Computed values

A substitutional H impurity at the N site in cubic BN (charge state 0, optimized geometry with off-center H) was studied in r2SCAN, where its interatomic distance between H and the closest of the boron atoms neighboring it or its unrelaxed position equals 1.11 Å, its radial force constant for the shortest H–B contact (counting B atoms neighbouring H or its unrelaxed site) equals 29.8 eV/Å², its d(H–B) for the 2nd–4th closest B neighboring H or its starting site equals 1.97 Å and its H–B bond-stretching force constant (2nd to 4th closest B atoms among the neighbours of H and of its original site) equals 1.1 eV/Å².